crystal  case  method  remark  ⁶⁹Ga quadrupolar coupling constant CQ [MHz]  site spin magnetisation (Voronoi-cell integration) [electrons]
GaN  gold-for-gallium substitution, charge 0, spin 1, about Cs symmetry, nucleus: Ga with 4 N at 1.93 to 1.96 Å, 3.12 Å from the atom with the most spin, mean of 2 alike  DD-PBE0 on HSE06 geometries  the ground state is unsure  6.01  0.005